{"compound": "Mo3VS2Te6", "space_group": "Pmm2", "system": "+1.5% biaxial strain in the (010) plane", "method": "rev-vdW-DF2", "distance from tellurium to the furthest atom in its first coordination sphere [Å]": 2.783, "(010) out-of-plane strain [%]": -1.313}